First-principles data

Task: estimate the r2SCAN on r2SCAN+rVV10 geometries result for hafnium substituting for aluminum at the 180-degree domain wall on (10$\bar{1}$0) in wurtzite AlN (the zigzag inversion boundary IDB*, charge +1, one defect per 185 Å² of wall, wall moving held flat) (remark: not checked against measurements; uncorrected for its images' field, which can attract the wall).
Answer: barrier to the wall stepping through the defect in the more favourable direction 5.527 eV, domain-wall step barrier through the defect, harder direction 5.543 eV, ΔE$_{barrier}$ for the DW to pass the defect, overall, easier direction 6.036 eV and E$_{a}$ for domain-wall motion past the defect (overall, hard direction) 6.036 eV